crystal & case & theory & remark & result \\
\hline
Sn(NMe2)4 adsorbed on 4H-SiC(0001), with one OH on each top Si atom & coverage 1.02 × 10¹⁴ cm⁻², molecular state & r2SCAN+rVV10 & an idealized termination & energy cost of deforming the surface to its adsorbed geometry 0.31 eV; energy cost of distorting the adsorbate from its free geometry to its adsorbed geometry 0.36 eV; interaction energy between the deformed adsorbate and the deformed surface -1.53 eV; nonlocal dispersion component of E$_{ads}$ -0.76 eV \\
WF$_6$ on hydroxylated wurtzite ZnO(0001) (5.6 bridging OH/nm²) & coverage 0.92 × 10¹⁴ cm⁻², molecular state & r2SCAN+rVV10 & the slab has an unscreened polarization field; a bond of the surface opens & energy cost of deforming the surface to its adsorbed geometry 3.77 eV; energy cost of distorting the adsorbate from its free geometry to its adsorbed geometry 4.69 eV; interaction energy between the deformed adsorbate and the deformed surface -11.60 eV; nonlocal dispersion component of E$_{ads}$ -0.34 eV \\
ZnEt2 adsorbed on chlorinated rutile TiO2(110), with 2.6 terminal Cl and 2.6 bridging Cl per nm² & coverage 0.87 × 10¹⁴ cm⁻², molecular state & r2SCAN+rVV10 & at best metastable, as a reacted form is lower in r2SCAN+rVV10 & energy cost of deforming the surface to its adsorbed geometry 0.25 eV; energy cost of distorting the adsorbate from its free geometry to its adsorbed geometry 0.21 eV; interaction energy between the deformed adsorbate and the deformed surface -1.53 eV; nonlocal dispersion component of E$_{ads}$ -0.53 eV \\
HfCp2Cl2 adsorbed on Ru(0001), with a full layer of H in fcc hollows & coverage 0.99 per nm², intact & r2SCAN+rVV10 & - & energy cost of deforming the surface to its adsorbed geometry 0.00 eV; energy cost of distorting the adsorbate from its free geometry to its adsorbed geometry 0.02 eV; interaction energy between the deformed adsorbate and the deformed surface -0.74 eV; nonlocal dispersion component of E$_{ads}$ -0.62 eV \\
MgCp2 adsorbed on amorphous HfO2 with 6.7 OH per nm² & coverage 0.84 × 10¹⁴ cm⁻², molecular state & r2SCAN+rVV10 & partly dissociated, with a bond stretched by over 18%; one small patch, and a learned potential made the glass & energy cost of deforming the surface to its adsorbed geometry 0.80 eV; energy cost of distorting the adsorbate from its free geometry to its adsorbed geometry 1.74 eV; interaction energy between the deformed adsorbate and the deformed surface -4.18 eV; nonlocal dispersion component of E$_{ads}$ -0.57 eV \\
HfCp2Me2 adsorbed on bare Mo(110) & coverage 0.89 × 10¹⁴ cm⁻², molecular state & r2SCAN+rVV10 & partly dissociated, with a bond stretched by over 18%; at best metastable, as a reacted form is lower in r2SCAN+rVV10 & energy cost of deforming the surface to its adsorbed geometry 0.31 eV; energy cost of distorting the adsorbate from its free geometry to its adsorbed geometry 7.15 eV; interaction energy between the deformed adsorbate and the deformed surface -10.24 eV; nonlocal dispersion component of E$_{ads}$ -1.28 eV \\
TiBr$_4$ adsorbed on the clean TiN(100) surface & coverage 0.86 × 10¹⁴ cm⁻², molecular state & r2SCAN+rVV10 & - & energy cost of deforming the surface to its adsorbed geometry 0.96 eV; energy cost of distorting the adsorbate from its free geometry to its adsorbed geometry 2.95 eV; interaction energy between the deformed adsorbate and the deformed surface -8.25 eV; nonlocal dispersion component of E$_{ads}$ -0.78 eV; change in vibrational zero-point energy (ZPE) due to adsorption 0.02 eV; highest harmonic wavenumber of the adsorbate 568 cm⁻¹ \\
HCOOH on Si-CH$_3$-terminated α-cristobalite SiO$_2$(101) (4.9 Si-CH$_3$ per nm²) & coverage 0.61 × 10¹⁴ cm⁻², molecular state & r2SCAN+rVV10 & - & energy cost of deforming the surface to its adsorbed geometry 0.03 eV; energy cost of distorting the adsorbate from its free geometry to its adsorbed geometry 0.02 eV; interaction energy between the deformed adsorbate and the deformed surface -0.53 eV; nonlocal dispersion component of E$_{ads}$ -0.16 eV; change in vibrational zero-point energy (ZPE) due to adsorption 0.04 eV; highest harmonic wavenumber of the adsorbate 3339 cm⁻¹ \\
EtI adsorbed on bare α-MoO3(010) & coverage 0.77 × 10¹⁴ cm⁻², molecular state & r2SCAN+rVV10 & - & energy cost of deforming the surface to its adsorbed geometry 0.02 eV; energy cost of distorting the adsorbate from its free geometry to its adsorbed geometry 0.00 eV; interaction energy between the deformed adsorbate and the deformed surface -0.39 eV; nonlocal dispersion component of E$_{ads}$ -0.26 eV \\
Zr(NEtMe)4 adsorbed on bare Ir(111) & coverage 0.63 × 10¹⁴ cm⁻², molecular state & r2SCAN+rVV10 & - & energy cost of deforming the surface to its adsorbed geometry 0.38 eV; energy cost of distorting the adsorbate from its free geometry to its adsorbed geometry 3.16 eV; interaction energy between the deformed adsorbate and the deformed surface -7.50 eV; nonlocal dispersion component of E$_{ads}$ -1.69 eV \\
H$_2$S on GaAs(110) with every top Ga capped by one OH and every top As capped by one H & coverage 0.74 × 10¹⁴ cm⁻², molecular state & r2SCAN+rVV10 & the surface is metastable, as it has a lower form; at best metastable, as a reacted form is lower in r2SCAN+rVV10 & energy cost of deforming the surface to its adsorbed geometry 0.04 eV; energy cost of distorting the adsorbate from its free geometry to its adsorbed geometry 0.01 eV; interaction energy between the deformed adsorbate and the deformed surface -0.48 eV; nonlocal dispersion component of E$_{ads}$ -0.11 eV; change in vibrational zero-point energy (ZPE) due to adsorption 0.05 eV; highest harmonic wavenumber of the adsorbate 2700 cm⁻¹ \\
Pt(MeCp)Me3 adsorbed on amorphous Al2O3 with 7.2 OH per nm² & coverage 0.90 × 10¹⁴ cm⁻², molecular state & r2SCAN+rVV10 & one small patch, and a learned potential made the glass; the surface is metastable, as it has a lower form & energy cost of deforming the surface to its adsorbed geometry 0.02 eV; energy cost of distorting the adsorbate from its free geometry to its adsorbed geometry 0.02 eV; interaction energy between the deformed adsorbate and the deformed surface -0.97 eV; nonlocal dispersion component of E$_{ads}$ -0.53 eV \\
HfCp(NMe2)3 adsorbed on Co(0001), with a full layer of H in fcc hollows & coverage 1.19 × 10¹⁴ cm⁻², molecular state & r2SCAN+rVV10 & - & energy cost of deforming the surface to its adsorbed geometry 0.01 eV; energy cost of distorting the adsorbate from its free geometry to its adsorbed geometry 0.13 eV; interaction energy between the deformed adsorbate and the deformed surface -1.02 eV; nonlocal dispersion component of E$_{ads}$ -0.87 eV \\
atomic Cl adsorbed on fluorinated bixbyite Y2O3(111), with 3.1 bridging F per nm² & at an adsorbate coverage of 0.52 per square nanometre & r2SCAN+rVV10 & a self-trapped state could be lower; the gap nearly closes, so it's sensitive to the cell and method & energy cost of deforming the surface to its adsorbed geometry 0.88 eV; interaction energy between the deformed adsorbate and the deformed surface -3.08 eV; nonlocal dispersion component of E$_{ads}$ -0.15 eV; change in vibrational zero-point energy (ZPE) due to adsorption 0.03 eV; highest harmonic wavenumber of the adsorbate 213 cm⁻¹ \\
phenol adsorbed on Si0.5Ge0.5(100)-(2×1), with one H on each dimer atom & coverage 0.82 × 10¹⁴ cm⁻², molecular state & r2SCAN+rVV10 & one random arrangement of the alloy & energy cost of deforming the surface to its adsorbed geometry 0.01 eV; energy cost of distorting the adsorbate from its free geometry to its adsorbed geometry 0.00 eV; interaction energy between the deformed adsorbate and the deformed surface -0.37 eV; nonlocal dispersion component of E$_{ads}$ -0.25 eV \\
OH adsorbed on hydroxylated hexagonal La2O3(0001), with 10.0 OH per nm² & coverage 0.83 × 10¹⁴ cm⁻², molecular state & r2SCAN+rVV10 & one of several forms of this termination; the surface is metastable, as it has a lower form & energy cost of deforming the surface to its adsorbed geometry 2.02 eV; energy cost of distorting the adsorbate from its free geometry to its adsorbed geometry 0.01 eV; interaction energy between the deformed adsorbate and the deformed surface -3.94 eV; nonlocal dispersion component of E$_{ads}$ -0.13 eV; change in vibrational zero-point energy (ZPE) due to adsorption 0.10 eV; highest harmonic wavenumber of the adsorbate 3865 cm⁻¹ \\